First-principles data

G₀W₀@r2SCAN predicts that cubic ZrOS has an electron Fermi-surface complexity factor from one-shot GW of 4.5, a me* (G0W0, lightest direction) of 1.18 m₀, a maximum eigenvalue of the G0W0 electron effective mass tensor of 1.18 m₀, an assured electron complexity factor (G0W0) of 4.5 and an assured G0W0 electron DOS effective mass of 3.19 m₀.